Calculations on the recoil ejection of SiH2 from the surface of Si₀.₅Ge₀.₅(100)(2×1) with one H at each end of every dimer, after taking up 2.4 × 10¹⁴ HF/cm² (5.216 eV center-of-mass recoil of SiH₂ along the outward normal, with its Si atom 2.95 Å below the highest atom and 2 Si-Ge bonds to the substrate, cell area 1.22 nm², T = 0 K, one trajectory) with r²SCAN molecular dynamics yield a rise of the SiH2 (at 145.3 fs) of 3.51 Å, a rise of the SiH2 (at 178.3 fs) of 4.01 Å, a rise of the SiH2 (at 214.3 fs) of 4.51 Å, a rise of the SiH2 (at 253.3 fs) of 5.00 Å and a rise of the SiH2 (at 296.8 fs) of 5.51 Å.